Simulation summary

WCl5 adsorbed on fluorinated α-Al2O3(0001), with 15.3 bridging F per nm², coverage 0.73 per nm², intact / r²SCAN+rVV10 / net Bader charge of the adsorbate: 0.03 e / vacuum level shift ΔE_vac due to adsorption: 0.12 eV / size of the Hirshfeld-partitioned spin moment on the adsorbed species: 1.00 Bohr magnetons
CH2CCCHCHC adsorbed on the Al/Ir-terminated IrAl(110) surface / rev-vdW-DF2 / net Bader charge of the adsorbate: -1.56 e / ΔΦ_ads at an area of 1.02 nm² per adsorbate: -0.62 eV / highest harmonic wavenumber of the adsorbate: 3070 cm⁻¹